First-principles data

TcSe₃O₄ (Pm) by r2SCAN+rVV10 => Tc 4d electron count per atom (filled states) 4.2, centroid of the occupied Tc 4d PDOS (E$_{VBM}$ = 0) -5.32 eV, Se 4p electron count per atom (filled states) 3.6, centroid of the occupied Se 4p PDOS (E$_{VBM}$ = 0) -2.99 eV, O 2p electron count per atom (filled states) 4.7, centroid of the occupied O 2p PDOS (E$_{VBM}$ = 0) -2.96 eV
Fe$_{2}$Cr(PO$_{4}$)$_{3}$ (R$\bar{3}$c) by r2SCAN+U => O 2p electron count per atom (filled states) 5.1, centroid of the occupied O 2p PDOS (E$_{VBM}$ = 0) -2.98 eV